Simulation summary

At the DFT-r2SCAN level, VRhCoIr [Pmmm, No. 47] (+1.6% biaxial strain in the (001) plane) shows an electronic DOS in a window of about ±0.2 eV centered on the Fermi energy of 0.583 states/eV per atom, an average band velocity magnitude at EF of 4.167 10⁵ m/s and a ⟨σ∥⟩ (tension positive) of 7.706 GPa.
According to DFT-r2SCAN, a nanosheet of HfZrTaS6 (+1.2% biaxial strain in its plane) has an electronic DOS in a window of about ±0.2 eV centered on the Fermi energy of 0.365 states/eV per atom, a strain energy per atom of 3.431 meV atom⁻¹ and an average in-plane stress σ2D (+ tensile, − compressive) of 1.232 N/m.
At the r²SCAN+rVV10 level, VAu3 [Pm-3m, No. 221] shows an electronic DOS in a window of about ±0.2 eV centered on the Fermi energy of 0.736 states/eV per atom, an average band velocity magnitude at EF of 3.322 10⁵ m/s, a degree of spin polarisation around EF of 45.34 % and a largest single-site spin moment (m_max) of 2.669 Bohr magnetons.
At the LAK level, Ca2MgNi4Sn3 [P-4m2, No. 115] shows an electronic DOS in a window of about ±0.2 eV centered on the Fermi energy of 0.618 states/eV per atom.
At the DFT-PBEsol level, CrSi [P213] (+3% biaxial strain in the (111) plane, other dimensions held) (remark: doubtful: the average over energy may be far from the value at the Fermi level itself, and can even change the other way) shows an electronic DOS in a window of about ±0.2 eV centered on the Fermi energy of 1.139 states/eV per atom.
At the DFT-r2SCAN level, Y2PbSi [Amm2, No. 38] (on the lattice of Y2SiGe) shows an electronic DOS in a window of about ±0.2 eV centered on the Fermi energy of 0.413 states/eV per atom, an average band velocity magnitude at EF of 5.306 10⁵ m/s, a polycrystalline shear modulus in the Voigt-Reuss-Hill approximation of 63.53 GPa, an aggregate Young's modulus Y (VRH) of 163.8 GPa, a Poisson's ratio from the Hill-averaged bulk and shear moduli of 0.289 and a polycrystalline longitudinal elastic wave velocity vl of 5.259 km/s.
According to DFT-r2SCAN, MoCo3 [P4/mmm, No. 123] has an electronic DOS in a window of about ±0.2 eV centered on the Fermi energy of 0.809 states/eV per atom, a degree of spin polarisation around EF of -31.23 % and a largest single-site spin moment (m_max) of 1.911 Bohr magnetons.
According to DFT-PBEsol, CrCu7 [Fm-3m, No. 225] has an electronic DOS in a window of about ±0.2 eV centered on the Fermi energy of 0.399 states/eV per atom, a degree of spin polarisation around EF of -19.39 %, a polycrystalline shear modulus in the Voigt-Reuss-Hill approximation of 51.94 GPa, an aggregate Young's modulus Y (VRH) of 140.4 GPa, a C11 of 190.9 GPa and a C12 of 141.2 GPa.